{"formula": "the gas-phase protolysis PtHF5 + H2 → PtH2F4 + HF", "xc": "PBE0-D3(BJ)//ωB97X-D3(BJ)", "remark": "the same calculation in ωB97M-V missed its lab check on activation energies; DFT didn't confirm the whole path; a species has a lower, rearranged form; strong spin-orbit coupling is left out", "enthalpy of the activated complex at 298 K relative to the separated-reactant asymptote (triplet route, elementary step 2 of 2) [kJ/mol]": -119.9}
{"formula": "TiSi2", "sg": "P6222", "case": "cleavage on the (0001) plane, C40 structure, cut between atomic planes 2.19 Å apart, with Ti and Si outermost on both sides", "xc": "PBEsol on rescaled r2SCAN geometries", "remark": "not checked against measurements", "work of cleavage into two relaxed (1×1) surfaces [J m⁻²]": 4.00, "unrelaxed work of separation (both surfaces combined) [J m⁻²]": 4.06, "maximum traction under rigid separation (estimated at the r2SCAN peak-traction opening) [GPa]": 32.9}
{"formula": "bare monoclinic ZrO2(001)", "case": "ordered monolayer of the alcohol C8H18O (R-OH → RO* + H*, R = octyl, H* on a surface anion), 3.73 molecules per nm², 1 per cell", "xc": "rev-vdW-DF2", "number of gauche defects in the tails [per cell]": 0, "number of adsorbate–surface bonds averaged over the molecules [per molecule]": 2, "average adsorbate–substrate bond length d(O–Zr) [Å]": 2.18}
{"formula": "argutite (GeO2)", "case": "vanadium-on-germanium substitution, spin state with total moment 1 μB for defect charge 0 and 2 μB for defect charge -1", "xc": "HISS + one-dimensional multiphonon theory with HSE06 coupling", "remark": "other routes probably dominate; such values missed their lab check badly, and real capture can be far faster", "direct multiphonon electron capture cross-section at 300 K, charge state 0 [cm²]": 5.8e-23}
{"formula": "short-circuited Ru(0001)/ZrO2(111)/Ru(0001) capacitor with a polar Pca2_1 film", "case": "6 cation planes thick, hcp Ru strained to fit the film, abrupt single-domain model, polarization counted from cubic fluorite, with 1/2 O added for each outermost cation at its top interface, polarized toward the top interface", "xc": "LDA on r2SCAN+rVV10 geometries", "remark": "not checked against measurements", "electric field in the film perpendicular to the interfaces (positive in the polarisation direction) [MV/cm]": 3.1}
{"formula": "cubic BAs", "sg": "F-43m", "case": "Ge on B's site, in its lowest form at each charge", "xc": "r²SCAN", "remark": "one charge would lose its carrier to a band; not checked against measurements", "(0/+) defect level above the top of the valence band [eV]": 1.43, "pressure coefficient of ε(+1/0) − E_V [meV/GPa]": -4, "∂(E_CBM − ε(+1/0))/∂P [meV/GPa]": -3}
{"formula": "Re diffusion along the (10-12)[1-210] symmetric tilt grain boundary in hcp Ru", "xc": "PBEsol", "remark": "the same calculation in r2SCAN missed its lab check", "ΔE_sub of Re relative to the most stable Re state there [eV]": 0.00, "energy of the Re_Ru–V_Ru pair relative to the most stable Re state there [eV]": 1.70}
{"formula": "monolayer H-WTe2 on a polar α-In2Se3-type Ga2S3 monolayer", "case": "1×1 on 1×1 cells, the polar layer strained to fit, as the polar layer's dipole switches from away from H-WTe2 to toward it", "xc": "r2SCAN+rVV10", "remark": "not checked against measurements", "energy change per unit area [meV/Å^2]": 1.34, "change in electrostatic potential difference (top vacuum minus bottom vacuum) [V]": 3.075, "change in the valence band offset (H-WTe2's edge minus the polar layer's) [eV]": -1.461, "change in the conduction band offset (H-WTe2's edge minus the polar layer's) [eV]": -1.376, "change in the mean electrostatic potential at H-WTe2's atoms relative to the polar layer's [V]": 1.448}
{"formula": "an O vacancy in amorphous In-Zn oxide (In:Zn = 2:1)", "case": "mean over sites", "xc": "DD-PBE0 + transition-state theory with r2SCAN prefactors", "remark": "a learned potential made the glass; not checked against measurements; only 7 of 32 sites gave a value; in r2SCAN it would probably ionise first at most sites; a larger cell would probably lower r2SCAN's barrier at most sites", "log10 vacancy hopping rate [s⁻¹], lowest-E_a jump, charge 0, 250 °C": -0.1}
{"formula": "the aqueous cleavage of the Si-N bond of SiH(OH)2-NHSiH3 (a cluster model of silicon nitride) by HF with HCl", "case": "3 further explicit waters, etchant at 1 mol/L, its parts already together, associative path", "xc": "ωB97M-V/SMD//B3LYP-D4", "remark": "this method missed its lab check", "electronic energy of the pre-reaction complex with respect to the separated reactants [kJ/mol]": -64.9, "electronic energy ΔE of transition state 1 (hydrogen transfer and Si–F bond formation) referenced to the free reactants [kJ/mol]": -48.1, "electronic energy of the intermediate adduct with respect to the isolated reactants [kJ/mol]": -111.9, "ΔE_elec of the Si–N bond-breaking transition state TS2 vs. separated reactants [kJ/mol]": -89.3, "electronic energy of the product complex relative to the isolated reactants [kJ/mol]": -148.7}
{"formula": "HF-mediated oxidation of the Ge-H linkage of cluster GeH2(SiH3)-H (SiGe model) by peracetic acid in H2O", "case": "microsolvated by 3 additional waters, 1 M etchant with its components preassociated, oxidation in a single step", "xc": "r2SCAN-D4/SMD//B3LYP-D4", "remark": "this method missed its lab check; the change with temperature is unreliable; B3LYP-D4 and ωB97M-V disagree, so the saddle may be misplaced; ωB97M-V's barriers for Ge and SiGe are far above those from measured etch rates", "log10 of the Eyring rate constant per bond (s⁻¹) at 80 °C and 1 M preassociated etchant": 1.6}
{"formula": "a-In-Zn-O (cation ratio In:Zn = 1:3)", "case": "In atom (with a share of the trapped electrons; neighbours O at 2.12, 2.17, 2.25 and 2.30 Å; nearest metal In at 2.85 Å; 4.11 Å from the defect) at interstitial H (charge -1; as a hydroxyl; nearest metals Zn at 2.5 Å, In at 2.5 Å, Zn at 2.6 Å, In at 2.7 Å and Zn at 2.7 Å)", "xc": "r²SCAN", "remark": "such values missed their lab check, which had only other elements; a learned potential made the glass; it may ionize in a larger cell; metals trap two of the electrons, and in HSE06 such forms are almost never as stable as charge +1; the sign means little, as η is near 1", "QCC C_Q for In-115 [MHz]": 242, "asymmetry parameter η of the electric field gradient tensor": 0.88}
{"formula": "Nb substituted at the W position in non-crystalline W36Si14N50", "case": "unweighted average over sites", "xc": "r²SCAN", "remark": "a learned potential made the glass", "QTAIM charge of Nb [e]": 1.62, "atomic volume of Nb from Bader analysis [Å³]": 12.8, "μ(Nb) [μ_B]": 0, "first-neighbour distance of the Nb atom [Å]": 2.07}
{"formula": "amorphous In-Ga oxide (In:Ga = 2:1)", "case": "O atom (neighbours In at 2.13 Å (which has 6 O), In at 2.13 Å (6 O), In at 2.14 Å (5 O), In at 2.45 Å (6 O)), defect-free, quenched sample 7, 1 eV broadening, energy scale calibrated to ZnO's measured peak", "xc": "r2SCAN with half a core hole", "remark": "such values missed their lab check; a learned potential made the glass", "X-ray absorption onset E_onset at the O K edge (0.25 Mb criterion) [eV]": 531.38, "O K-edge absorption centroid position in the 528–548 eV window [eV]": 538.45, "E_peak (O K-edge XAS, peak 1 of 3) [eV]": 533.4, "absorption peak position E_peak at the O K edge (peak 2 of 3) [eV]": 538.4, "O K-edge XANES peak position (peak 3 of 3) [eV]": 545.6}
{"formula": "amorphous GeSe", "case": "reaction Ge-Se + HCl → Ge-Cl + H-Se of one molecule with one Ge-Se bond, at one 2.43 Å bond picked as typical, with the attacked Ge bonded to 2 Se and 1 Ge, and the leaving Se to 2 Ge at an angle of 104° to the bond, at the transition state", "xc": "r2SCAN+rVV10", "remark": "a learned potential made the glass; the attacked bond doesn't fully break", "imaginary-mode wavenumber with the rest of the host held rigid [cm^-1]": 363, "distance of the departing selenium atom from the attacked germanium atom [Å]": 2.52, "distance from the molecule-derived Cl to the attacked Ge site [Å]": 3.12, "internuclear distance r from the transferred H to the Cl of the attacking molecule [Å]": 1.67, "leaving Se–transferred H separation [Å]": 1.68}
{"formula": "adsorbed Rh(CH2CHCH2)3 on Rh(111) with preadsorbed NH at 3.8 per nm²", "case": "slab cell with a surface area of 1.57 nm²", "xc": "RPBE//rev-vdW-DF2", "remark": "the same calculation in rev-vdW-DF2 missed its lab check on clean surfaces", "E_ad (negative = bound) [eV]": 1.21}
{"formula": "gas-phase protolysis ScCp2Cl + HCOOH → Sc(HCOO)CpCl + CpH", "xc": "transition-state theory with Eckart tunneling on PW6B95-D3(BJ)//ωB97X-D3(BJ)", "remark": "the same calculation in ωB97M-V missed its lab check on rates; overstated, as the saddle lies below the reactants", "log₁₀ of the rate coefficient in cm³ molecule⁻¹ s⁻¹ at 100 °C in the high-pressure limit": -14.1, "log₁₀ of the rate coefficient in cm³ molecule⁻¹ s⁻¹ at 200 °C in the high-pressure limit": -14.4, "log₁₀ of the rate coefficient in cm³ molecule⁻¹ s⁻¹ at 300 °C in the high-pressure limit": -14.6, "log₁₀ of the rate coefficient in cm³ molecule⁻¹ s⁻¹ at 400 °C in the high-pressure limit": -14.6}
{"formula": "reaction AlH3(N(CH3)3)* → AlH2(N(CH3)3)* + H* on Al-terminated RuAl(100) precovered with 2.5 Me-amd per nm²", "case": "1.61 nm² cell, Me-amd: N,N'-dimethylacetamidinate", "xc": "RPBE//rev-vdW-DF2", "activation energy (E_a) relative to the adsorbed reactant state [eV]": 0.87}
{"formula": "MgO", "case": "titanium-vacancy pair (TiMg–VMg), charge +1, spin 1/2, about Cs symmetry, nucleus: O with 5 Mg at 2.01 to 2.07 Å, 3.06 Å from the atom with the most spin, mean of 2 alike", "xc": "PBEsol on HSE06 geometries", "remark": "HSE06, which gave the structure, may spread the hole too far", "a_iso(¹⁷O) [MHz]": -2.56, "anisotropic part b of the ¹⁷O hyperfine interaction (A∥ = a_iso + 2b) [MHz]": -9.71, "nuclear quadrupole coupling constant of ¹⁷O [MHz]": 1.03, "spin-up minus spin-down electron count in the atom's Voronoi cell [electrons]": 0.064}
{"formula": "CC(O)CHC(CF2)O adsorbed on Al/Cu-terminated θ-CuAl2(101)", "xc": "rev-vdW-DF2", "shortest C–Al bond length between adsorbate and surface [Å]": 2.01, "shortest O–Al bond length between adsorbate and surface [Å]": 1.78, "shortest C–Cu bond length between adsorbate and surface [Å]": 2.12, "longest carbon-carbon bond length in the adsorbate [Å]": 1.46, "longest C–O bond in the adsorbed species [Å]": 1.36, "longest C–F bond in the adsorbed species [Å]": 1.38}
{"formula": "cubic ordered Ga0.75Al0.25P", "sg": "P-43m, no. 215", "case": "cobalt-on-gallium substitution (CoGa), atomically ordered alloy", "xc": "r2SCAN with HSE06 band edges", "remark": "a charge may not be stable; this method missed its lab check", "lowest stable charge state [e]": -2}
{"formula": "cassiterite (SnO2)", "case": "technetium-on-tin substitution (TcSn), charge +1, spin 1, about C2h symmetry, nucleus: O with 1 Tc at 1.99 Å and 2 Sn at 2.09 to 2.10 Å, 1.99 Å from the atom with the most spin, mean of 2 alike", "xc": "DD-PBE0 on HSE06 geometries", "a_iso(¹⁷O) [MHz]": -1.89, "anisotropic part b of the ¹⁷O hyperfine interaction (A∥ = a_iso + 2b) [MHz]": -4.49, "nuclear quadrupole coupling constant of ¹⁷O [MHz]": 5.89, "spin-up minus spin-down electron count in the atom's Voronoi cell [electrons]": 0.085}
{"formula": "surface formed when 1.6 Br atoms per nm² are added to clean Ge(100) with p(2×2) dimer buckling", "case": "recoil ejection of Br from the surface, 3.845 eV primary knock-on atom Br in the topmost position, 1 Br–Ge bond to the slab, directed along the normal toward vacuum, 1.28 nm² cell, 0 K, one simulation", "xc": "r2SCAN molecular dynamics", "normal kinetic energy of the Br atom at 17.36 fs [eV]": 3.16, "normal kinetic energy of the Br atom at 38.43 fs [eV]": 2.16, "normal kinetic energy of the Br atom at 64.27 fs [eV]": 1.36, "normal kinetic energy of the Br atom at 91.04 fs [eV]": 0.86, "normal kinetic energy of the Br atom at 133.04 fs [eV]": 0.57}
{"formula": "N2O(ads) on bare monoclinic-phase HfO2(001)", "case": "0.95 intact molecules per nm²", "xc": "r2SCAN+rVV10", "remark": "the surface is metastable, as it has a lower form", "shortest bond from adsorbate N to surface Hf [Å]": 2.55, "shortest bond from adsorbate O to surface Hf [Å]": 2.19, "shortest bond from adsorbate N to surface O [Å]": 1.39, "largest change in nitrogen-oxygen bond length on adsorption [Å]": 0.199, "largest change in N–N bond distance upon adsorption [Å]": 0.107}
{"formula": "bare (111)-oriented gold surface", "case": "ordered monolayer of the carboxylic acid C13H10O2 (R-COOH → RCOO* + ½ H2, R = biphenyl-4-yl), 2-molecule cell, 4.58 molecules/nm²", "xc": "r2SCAN+rVV10 on rev-vdW-DF2 geometries", "remark": "not checked against measurements; without the herringbone reconstruction", "monolayer formation energy per molecule from the uncoated substrate and the vapor (negative values favorable) [eV]": -0.55, "work function Φ of the uncoated substrate [eV]": 5.28}
{"formula": "a-In-Zn-O (cation ratio In:Zn = 5:1)", "case": "O atom (bonded to 2 In and 2 Zn; 3.82 Å from the defect) at two interstitial H from a split H2 (charge 0; as one H on metal and a hydroxyl; the metals nearest to either H are In at 1.8 Å, Zn at 2.3 Å, In at 2.6 Å, In at 2.8 Å and In at 3.2 Å)", "xc": "r²SCAN", "remark": "not checked against measurements; a learned potential made the glass; with the core hole its sign may differ", "O 1s binding energy shift in the initial-state approximation, relative to the O mean in the pristine film [eV]": 0.04, "initial-state O 1s core-level binding energy shift relative to the same atom in the defect-free structure [eV]": -0.07}
{"formula": "4H-SiC", "case": "aluminum-phosphorus pair (AlSi–PC), 4H polytype, charge 0, on the C site with 4 Si at 1.89 Å and the Si site with 4 C at 1.88 to 1.89 Å, atom: Al with 3 C at 1.94 Å and 1 P at 2.23 Å, part of the defect", "xc": "PBEsol ΔSCF on r2SCAN geometries", "remark": "such values missed their lab check, which had only other elements", "Al 2p BE shift referenced to the aluminum-on-silicon defect with charge -1 [eV]": 0.48}
{"formula": "Bi/Sc co-doped CaTiO3 perovskite (4 Bi replacing Ca and 4 Sc replacing Ti per 8 f.u.)", "case": "one SQS, stress-free, space group Cc", "xc": "HSE06 on r2SCAN+rVV10 geometries", "remark": "not checked against measurements", "calculated E_g [eV]": 3.91}
{"formula": "Sn substituted at the Ti position in non-crystalline TiB2", "case": "unweighted average over sites", "xc": "RPBE on r2SCAN geometries", "remark": "not checked against measurements; a learned potential made the glass; other atoms move most in some hops; some hops end in hardly any well; sites were chosen for an easy hop of the host's atom", "vacancy-mediated migration barrier into an adjacent Ti vacancy [eV]": 0.96}
{"formula": "Ge substituted at the Ta position in non-crystalline Ni50Ta50", "case": "unweighted average over sites", "xc": "PBEsol on r2SCAN geometries", "remark": "not checked against measurements; a learned potential made the glass; only 2 sites gave a value", "E_sub with μ_Ge and μ_Ta set to the bulk elements [eV]": -0.72}
{"formula": "hydrogenated amorphous silicon carbonitride (a-SiCN:H, 21 at.% H, Si46N32C26H28 cell)", "case": "reaction Si-H + H2 → Si-H + H2 of one molecule with one Si-H bond, one representative scissile bond of 1.46 Å, first coordination shells: 1 H and 3 N around the attacked Si, 1 Si around the leaving H", "xc": "r2SCAN+rVV10", "remark": "not checked against measurements; the glass is a bond-switching model; this glass's gap and easiest reactions may be those of defects", "E(pre-reaction complex) − E(empty glass) − E(free molecule) [eV]": 0.10}
{"formula": "amorphous mixed oxide of indium, gallium and zinc in the atomic proportions 2:1:2", "case": "Zn atom (bonded to 5 O; to 4 O without the defect; 2.60 Å from the defect) at interstitial H (charge -1; as a hydroxyl; nearest metals Ga at 2.3 Å, Ga at 2.5 Å, Ga at 2.6 Å, Zn at 2.6 Å and In at 2.6 Å)", "xc": "r²SCAN", "remark": "not checked against measurements; a learned potential made the glass; metals trap two of the electrons, and in HSE06 such forms are almost never as stable as charge +1; includes a lasting rearrangement of the glass; without the cell's charged background, about 0.2 eV higher per unit of positive charge; with the core hole its sign may differ", "Zn 1s binding energy shift in the initial-state approximation, relative to the Zn mean in the pristine film [eV]": -0.12, "initial-state Zn 1s core-level binding energy shift relative to the same atom in the defect-free structure [eV]": -0.32}